- ThCa₂O₃ (P6₃/mmc), (10-10)-oriented surface: DFT (r2SCAN) surface energy 1.03 J/m²
- BaCaGeO4 (Pnma), (100) surface: r2SCAN+rVV10 surface energy 0.85 J/m²